First-principles data

Zr diffusion along the coincidence interface of Mo(001) with TiN(001), 8:9 coincidence cell, rotation angle 45°, TiN strained by -0.7% and -0.7% / RPBE (remark: the same calculation in r2SCAN missed its lab check; an idealized interface) / energy of substitutional Zr above the most favourable Zr configuration there 0.00 eV / E(Zr_Mo + V_Mo pair) − E(most stable Zr state there) 0.82 eV